Task: estimate the PBE result for a slab cut parallel to the (0001) plane of copper (roughly 15 Å in thickness, outermost Cu sites occupied by Pd).
Answer: average nearest-neighbor distance 2.568 angstrom, thickness d from the bottommost to the topmost atom 12.78 angstrom and shortest interatomic distance between a substituted site and the remainder of the film 2.665 angstrom

Q: What does r2SCAN+rVV10 give for Sn₂SiS₄ (P2₁/c, monoclinic) (remark: doubtful: it includes the strain energy of another functional's geometry)?
A: The formation energy is -0.67 eV atom⁻¹.

Q: What does rVV10 give for SnGeSe₂ (Pmc2₁, orthorhombic)?
A: The modulus of rigidity (Hill average) is 15.44 GPa, the Hill-averaged Young's modulus is 39.28 GPa and the Hill-averaged Poisson ratio is 0.272.

Q: What does r2SCAN give for Ga substituting for Si (next to 4 Si) in SnSi7 (P-43m) (1 in 28)?
A: The lattice constant a is 5.585 angstrom, the average distance from the impurity site to the 4 nearest atoms is 2.417 angstrom and the relative change in volume per atom is 0.405 %.

Q: What does PET-OMAD-S+D3(BJ) (machine-learned potential) give for BiSb₃Se₂Te₄ (Pm, monoclinic)?
A: The formation energy is -0.21 eV atom⁻¹.

Task: estimate the PBEsol result for a (11-20)-oriented WSiC₂ surface (R3m, rhombohedral) (7.8 Å slab).
Answer: work function φ 4.53 eV

Task: estimate the PBEsol result for Tl₄K₃CsO₄ (P1, triclinic).
Answer: polycrystalline longitudinal sound velocity 2.395 km s⁻¹, shear sound speed (polycrystalline) 1.352 km s⁻¹ and θD^el 154.2 K

Q: What does PBEsol give for a slab cut parallel to the (0001) plane of titanium (roughly 12 Å in thickness, outermost Ti sites occupied by Zr)?
A: The work function φ is 2.93 eV.